## LaIrSbO₆ (P3̄1m)
MACE-MPA-0 (machine-learned potential) results
transverse elastic wave velocity in the polycrystal: 2.466 km/s
Debye temperature derived from elastic moduli: 339.0 K

## AlLu2TaO7 (Cmcm)
MACE-MPA-0 (machine-learned potential) results
softest optical mode frequency at q = 0 (negative if unstable): -300.4 1/cm

## Mn5Co (P-62m)
rSCAN results
mean density of states in a window of roughly ±0.2 eV centred on EF: 1.166 states/eV per atom

## FeNi₅ (C2/m)
r²SCAN results
mean density of states in a window of roughly ±0.2 eV centred on EF: 0.879 states/eV per atom
near-EF spin polarization: -67.74 %
largest atomic spin magnetic moment: 2.976 μ_B

## Rb₃KCu₂P₂ (Pm)
PBEsol results
electron band mass: 0.40 m_0

## NiCu2 (Cmcm)
r2SCAN-L results
volume: 11.4 Å³/atom

## IrSn (R3̄m)
LDA (VWN) results
remark: doubtful: it includes the strain energy of another functional's geometry
structural energy difference relative to the P63/mmc form: 310.6 meV atom⁻¹

## Ge₂Sn₃ZnO₆ (P4mm), at 2 GPa
r2SCAN+rVV10 results
reciprocal of the direction-averaged inverse hole effective mass: 1.197 m_0